First-principles data

crystal  space group  system  experiment  functional  result
Bi4Si3O12  I-43d  -  static permittivity 13.3 (ceramic, at 15 GHz, tape sintered at 900 C)  r²SCAN  static k value 15.6
ScAl3C3  P63/mmc, #194  -  -  r2SCANh  magnetization M 0.00 μ_B/atom
ReOs3Ir3  Pbcm  -  -  r²SCAN  magnetization M 0.00 μ_B/atom
MgZn2O3  Cmc21, #36  -  -  a fit to the RPA's screening (on r2SCAN's bands)  range-separation parameter μ 1.38 Å⁻¹
NaNbTe2  P63/mmc, #194  temperature: 300, doping: 20  -  r2SCAN with spin-orbit coupling  conductivity effective mass at an electron concentration of 10²⁰ cm⁻³ and 300 K 0.59 m_0; n-type PF_max (300 K, τ = 10 fs) 19.4 μW/(cm K²); (S²σ)_max for electron doping along the highest-PF axis (CRTA, τ = 10 fs, T = 300 K) 27.4 μW/(cm K²); hole conductivity effective mass m*c (p = 10²⁰ cm⁻³, T = 300 K) 0.73 m_0; maximum p-type power factor at room temperature (τ = 10 fs) 10.3 μW/(cm K²); peak thermoelectric power factor (PF) for holes along the most favourable axis at room temperature with a constant relaxation time of 10 fs 13.1 μW/(cm K²)
BaNi2B2  I4/mmm, #139  -  -  GGA-PBEsol  magnetization M 0.00 μ_B/atom
TlBi15O8F32  P1, #1  -  -  DD-RSH-CAM with spin-orbit coupling  theoretical bandgap 5.31 eV
Y12ScMg45  R3m, #160  -  -  r²SCAN  density 2.54 g/cc; E_compound − E_competing phases 20 meV/atom; crystal binding energy relative to isolated atoms 2.32 eV atom⁻¹; density of states at the Fermi level 0.65 per eV per atom
TaNbC2  Fd-3m, #227  -  -  r²SCAN  volume 11.2 Å3/atom
K2Ag(HF2)I2  C2221, #20  potassium vacancy (VK)  -  the study of a defect (r2SCAN+rVV10, against HSE06's band edges, with one trapped carrier's self-interaction removed)  defect formation energy for a midgap Fermi level, minimized over the allowed atomic chemical potentials -0.64 eV
B3 beryllium selenide  -  -  smallest direct gap 5.5 eV (zincblende, direct gap at zone centre), band gap 4.3 eV (adamantine, 300 K), density 4.315 g/cm³ (sphalerite)  HSE06+D3  theoretical Eg^dir 5.77 eV; theoretical Eg (with SOC) 3.22 eV; density 4.46 g/cc; E_compound − E_competing phases -930 meV/atom
SnSi20As24  C2/m, #12  -  -  r2SCAN+rVV10  density 3.99 g/cc; crystal binding energy relative to isolated atoms 3.92 eV atom⁻¹; density of states at the Fermi level 0.038 per eV per atom